HSE06 predicts that tetragonal Zr$_4$PtCu (P4/mmm, No. 123) has a calculated band gap of 0.00 eV.
r²SCAN+rVV10 predicts that cubic ScCu$_4$In (F$\bar{4}$3m, No. 216) ([001] axis strained uniaxially by +1.6%) has a calculated band gap of 0.00 eV.
HSE06 gives triclinic Zn$_2$Hg$_2$SeS$_3$ (P1, No. 1) a volume of 23.5 Å³/atom.
HSE06 gives orthorhombic AuSi (Immm, No. 71) (constrained to the CuSi lattice) a lowest optical phonon at the zone centre (negative if imaginary) of 37.52 cm⁻¹.